Computed values

We ran DFT (r2SCAN) on the (100) facet of Co-Al compound Co5Al6 in Immm, orthorhombic (top layer Co5Al6, then Co5Al6) and found that its local moment on the cobalt atoms nearest the surface is 1.06 μ_B. When the (110) facet of Ti-Cu-In compound TiCuIn in Cmcm, orthorhombic (top layer In, then Cu) is calculated with DFT (r2SCAN), the local moment on the titanium atoms nearest the surface is 0.66 μ_B.